First-principles data

At the r2SCAN level, the complex stacking fault on (111) in Al3Sc in Pm-3m (with a shift of 1/6[11-2]) (remark: rough) shows a normal displacement across the fault (positive for expansion) of 0.20 Å. At the r2SCAN level, the antiphase boundary on (110) in InP in F-43m (after sliding sideways from the ideal structure, under 2% tensile biaxial strain in the plane) shows a normal displacement across the fault (positive for expansion) of 0.015 Å. According to r2SCAN, the intrinsic stacking fault on (111) in a random zinc-blende In0.5Al0.5P alloy (without segregation) has an excess volume of the fault per unit area of 0.021 Å. At the r2SCAN level, the extrinsic stacking fault (ESF) on (111) in gallium nitride in F-43m shows a normal displacement across the fault (positive for expansion) of -0.01 Å and a −eΔφ across the fault, going toward the cation face (φ = electrostatic potential) of 0.178 eV. According to r2SCAN, the I1 stacking fault on (0001) in titanium in P6_3/mmc (2% biaxial compressive strain in the plane) (remark: rough) has a normal displacement across the fault (positive for expansion) of 0.04 Å. At the r2SCAN level, the (4,1) stacking fault on (0001) in silicon carbide in P6_3mc (polytype 4H (Ramsdell), Zhdanov stacking sequence running towards the Si face) shows a normal displacement across the fault (positive for expansion) of -0.003 Å and a −eΔφ across the fault, going toward the cation face (φ = electrostatic potential) of -0.067 eV. According to r2SCAN, the intrinsic stacking fault on (111) in a random fcc Ag0.75Mg0.25 alloy (without segregation) (remark: rough) has an excess volume of the fault per unit area of 0.04 Å. According to r2SCAN, the anti-phase boundary on the (110) plane in boron nitride in F-43m (after in-plane rigid-body translation from the ideal structure, free electron concentration 10×10²⁰ cm⁻³) has a normal displacement across the fault (positive for expansion) of 0.082 Å. At the r2SCAN level, the GSF configuration at 50% of the 1/6[11-2] slip vector on (111) in a chemically disordered fcc Al0.917Ge0.083 alloy (unsegregated) (remark: rough) shows an excess volume of the fault per unit area of 0.12 Å. At the r2SCAN level, the anti-phase boundary on the (110) plane in aluminum arsenide in F-43m (after in-plane rigid-body translation from the ideal structure, free electron concentration 2×10²⁰ cm⁻³) shows a normal displacement across the fault (positive for expansion) of 0.106 Å. According to r2SCAN, the coherent twin boundary on (111) in C in Fd-3m (with 2×10²⁰ free holes per cm³) has a normal displacement across the fault (positive for expansion) of 0.028 Å. At the r2SCAN level, the antiphase boundary on (110) in ZnS in F-43m (after sliding sideways from the ideal structure, with 2×10²⁰ free electrons per cm³) shows a normal displacement across the fault (positive for expansion) of 0.126 Å. According to r2SCAN, the deformation-type intrinsic stacking fault (I2) on (0001) in germanium in P6_3/mmc has a normal displacement across the fault (positive for expansion) of -0.05 Å. According to r2SCAN, the intrinsic stacking fault on (111) in a random zinc-blende ZnSe0.75Te0.25 alloy (without segregation) has an excess volume of the fault per unit area of 0.025 Å. At the r2SCAN level, the intrinsic stacking fault on (111) in CdTe in F-43m (under 2% compressive biaxial strain in the plane) shows a normal displacement across the fault (positive for expansion) of 0.013 Å and a −eΔφ across the fault, going toward the cation face (φ = electrostatic potential) of 0.003 eV. According to r2SCAN, the ISF in Al0.5In0.5As (zinc blende, random alloy, (111) fault plane) (unsegregated) has an excess volume of the fault per unit area of 0.024 Å.